Calculated properties

According to vdW-DF2, a neutral interstitial Li atom in ZnMnCr2F8 (space group C2/m) (supercell of 24 atoms) (remark: not the ground state) has a total magnetization of the cell of 25 μ_B and a maximum site-projected spin moment of 4.545 μ_B. At the SevenNet-l3i5 (machine-learned potential) level, neutral Zn on the Ga site in Ga2ZnCu9 (space group P4/mmm) (48-atom simulation cell, with respect to the elemental phases) shows a formation enthalpy of 0.04 eV.